| Crystal | Space group | Case | Theory | Result |
|---|---|---|---|---|
| Mg₂ZnTe₃ | Pnnm | - | HSE06 hybrid DFT | calculated least direct gap 2.81 eV; calculated band gap with spin-orbit coupling 2.54 eV |
| Ta₂Os₅GeB₂ | P4/mbm | (110) surface plane | GGA-PBEsol | surface energy 2.85 J/m2 |
| Ti6Ru6OsAl | R-3m | (11-26) surface | r2SCAN meta-GGA | surface energy 3.11 J/m2 |
| AcPd2As2 | I4/mmm | (102) surface | r2SCAN meta-GGA | surface energy 0.82 J/m2 |
| Hf3ZnC2Bi | P2/m | - | r2SCAN meta-GGA | net moment 0.00 μB/atom |
| LiMgInF₆ | P321 | - | HSE06 hybrid DFT | calculated band gap 7.67 eV |
| Pt3CuAg2 | P-3m1 | - | r2SCAN+rVV10 | shear modulus 67 GPa; Young's modulus 182 GPa |
| cupric oxide (CuO) | P4₂/mmc | (101) surface plane | r2SCAN+U+rVV10 | surface energy 1.25 J/m2 |
| Mn₂Ti₃SnO₁₂ | P-42₁m | transition: either | HSE06 fit to orders | Curie-Weiss temperature by the fit to orders in HSE06 -3 K |
| Li2Mg2Hf3N6 | R-3m | - | r2SCAN meta-GGA | energy of formation -1.54 eV/atom |
| In4AsP3 | I-42m | - | HSE06+D3 | volume 25.4 Å³/atom |
| ordered Cs₀.₅K₀.₅InF₃ | Pmn2₁ | - | r2SCAN+rVV10 | density 4.44 g/cm³; energy above competing phases 54 meV/atom; cohesive energy 4.00 eV/atom |
| Cs₂TiAs₂ | Ibam | - | HSE06 hybrid DFT | calculated band gap 0.85 eV |
| L12 ZrIr₃ | - | - | r2SCAN with the RPA's correction | mean energy of a set of vacancies with the RPA's correction 3.18 eV |
| Ni2Au3Zn2Ga | P4/mmm | - | r2SCAN meta-GGA | shear modulus 25 GPa; Young's modulus 71 GPa |
| silicon hexaboride (SiB₆) | R-3m | - | r2SCAN meta-GGA | largest atomic moment 0.09 μB; magnetisation 0.10 T; size of the spin polarisation at Fermi level 18 % |